When AgSn2 in Fm-3m (+1.6% biaxial strain parallel to (111)) is calculated with DFT-PBEsol, the average DOS within approximately ±0.2 eV of the Fermi level is 0.492 states/eV per atom, the average v_F is 10.13 10⁵ m/s and the mean in-plane stress σ_∥ (positive = tensile) is -0.003 GPa. When WRh in Pmma is calculated with DFT-PBEsol, the average DOS within approximately ±0.2 eV of the Fermi level is 0.715 states/eV per atom, the average v_F is 5.309 10⁵ m/s, the G_H is 163.8 GPa, the Hill-averaged Young's modulus is 419.9 GPa, the ν (Hill average) is 0.282 and the longitudinal sound velocity v_l (polycrystalline) is 5.725 km/s. We ran M06-SX on Sb2S in P4/nmm and found that its average DOS within approximately ±0.2 eV of the Fermi level is 0.314 states/eV per atom. When V2MoZn in P4/nmm is calculated with r2SCAN+D3(BJ), the average DOS within approximately ±0.2 eV of the Fermi level is 0.697 states/eV per atom, the spin polarisation near the Fermi level is 32.37 % and the maximum atom-resolved spin moment is 1.322 μB. When Mg4AlSn in P4/mmm is calculated with vdW-DF2, the average DOS within approximately ±0.2 eV of the Fermi level is 0.382 states/eV per atom. We ran WC on LaScPt2Zn in I-4m2 (+3% biaxial strain parallel to (001)) and found that its average DOS within approximately ±0.2 eV of the Fermi level is 0.760 states/eV per atom. When Hf2In2N in R-3m is calculated with DFT-r2SCAN, the average DOS within approximately ±0.2 eV of the Fermi level is 0.358 states/eV per atom. We ran TASK on NbRu2 in I4/mmm and found that its average DOS within approximately ±0.2 eV of the Fermi level is 0.738 states/eV per atom and its average v_F is 4.756 10⁵ m/s. We ran MS2 on YRhCuSi2 in I-4m2 and found that its average DOS within approximately ±0.2 eV of the Fermi level is 0.581 states/eV per atom. We ran DFT-PBEsol on SnGe2C in R3m (at p = 4 GPa) and found that its average DOS within approximately ±0.2 eV of the Fermi level is 0.082 states/eV per atom. We ran optB88-vdW on CaYC4 in Cmmm and found that its average DOS within approximately ±0.2 eV of the Fermi level is 0.155 states/eV per atom. When bismuth oxytelluride in I4/mmm is calculated with MN12-L, the average DOS within approximately ±0.2 eV of the Fermi level is 0.038 states/eV per atom. We ran DFT (LDA) on LaAg3Al in Cm and found that its average DOS within approximately ±0.2 eV of the Fermi level is 0.506 states/eV per atom. We ran OFR2 on CuNi2Co3 in P4/mmm and found that its average DOS within approximately ±0.2 eV of the Fermi level is 0.843 states/eV per atom, its spin polarisation near the Fermi level is -65.63 % and its maximum atom-resolved spin moment is 1.802 μB. When D019 MoIr3 is calculated with r2SCAN+rVV10, the average DOS within approximately ±0.2 eV of the Fermi level is 0.562 states/eV per atom. When CaLa2PtO in P4/mmm is calculated with HSEsol+SOC, the average DOS within approximately ±0.2 eV of the Fermi level is 0.526 states/eV per atom.